reaction Mo((CH3)3CN)2(N(CH3)2)2* → Mo((CH3)3CN)2(N(CH3)2)* + N(CH3)2* on Mo(110) precovered with 1.1 (CH3)3CN per nm², surface cell area 1.75 nm² | rev-vdW-DF2 (remark: this method missed its lab check on clean surfaces' barriers; the barrier may be far too high, as the top wasn't joined to the reactant; no saddle, as the path falls straight to the products) | highest energy on the proposed pathway, relative to the vapour-phase reactant: -3.86 eV